According to PBE, In2AlGaO6 [Cm] (remark: doubtful) has an orientationally averaged effective hole mass (harmonic average) of 3.572 m_e.
According to HSE06@PBE, Ag2 As1 O6 Ta1 [R-3, No. 148] has a calculated smallest valence-to-conduction band gap at the same k-point of 3.159 eV.
According to PBEsol, Ge11 Sn1 [P3m1, No. 156] has a single-crystal elastic constant C44 of 34.36 GPa, a Poisson's ratio (Hill) of 0.238, a Vickers hardness H_V from an empirical formula of 6.151 GPa, an isotropic aggregate V_P of 4.707 km s⁻¹, a polycrystalline transverse sound velocity of 2.761 km s⁻¹ and a Θ_D (elastic) of 317.0 K.
At the PBE level, CoPt2Cu [P2/m] shows a D(E) averaged from about 0.2 eV below to about 0.2 eV above E_F of 1.155 states/eV per atom, an average electron speed at the Fermi level of 2.958 10⁵ m/s, a spin polarization near the Fermi level of -66.11 % and a maximum local spin moment of 1.884 μB.
At the PET-OMat-S (machine-learned potential) level, Sn3Se2Te [P-3m1] shows a cell volume per atom of 29.4 Å^3/atom.
According to PBE, Al2 Ga1 N4 Y1 [P-42m, No. 111] has a cell volume per atom of 12.8 Å^3/atom.
At the PBE level, SrCoOS [Pmmm] (at 4 GPa) shows a maximum distance from S to its first-shell neighbors of 2.219 angstrom and a (V − V_0)/V_0 of -5.526 %.
At the EAM (force field) level, Al2 Co1 Ti1 [P3m1, No. 156] (remark: doubtful: it relaxed to a cell whose proportions differ from the given one's by over 8%) shows a cell volume per atom of 15.6 Å^3/atom.
At the PBE level, As4 B1 Ga3 [P-43m, No. 215] shows a Hill shear modulus of 48.68 GPa, an E_VRH of 119.9 GPa, a single-crystal elastic constant C11 of 122.4 GPa, a single-crystal elastic constant C12 of 50.52 GPa and a single-crystal elastic constant C44 of 59.67 GPa.
At the SevenNet-0+D3(BJ) (machine-learned potential) level, Mg4Hf2SnSiN8 [P1] shows an enthalpy of formation of -1.16 eV atom⁻¹.
At the PBE level, Fe1 S1 Se1 Zn1 [Cm, No. 8] (+2.4% biaxial strain in the (001) plane) (remark: doubtful) shows a D(E) averaged from about 0.4 eV below to about 0.4 eV above E_F of 0.690 states/eV per atom.
At the SevenNet-l3i5 (machine-learned potential) level, B11 TiAu [P4/nmm, No. 129] (remark: without LO-TO splitting) shows a top zone-centre optical mode of 252 cm⁻¹.